formula & space group & case & theory & remark & lowest resonant phonon-scattering frequency (sharp or broad, from the scattering phase shifts) [THz] \\
\hline
ZnInGaO4 & R3m & B on In's site, ordered model, charge +3, 1 unpaired electron, B relaxed off the site & PBEsol (partly with r2SCAN force constants) + T-matrix & not checked against measurements; the defect's scattering is probably a little low; a charged defect's resonance can depend on the cell's size; leaves out scattering by the defect's spin or reorientation; the real, disordered material conducts heat much less well & 2.0 \\